Crystal, Functional, Remark, Helper-assisted transition-state energy on nitride [eV], TS energy of the additive-assisted pathway on oxide [eV]
HF/trifluoroacetic acid at 200 °C and 3000 Pa, B3LYP-D3(BJ), "the pressure is the additive's, beside 1,000 Pa of HF", -0.45, 0.26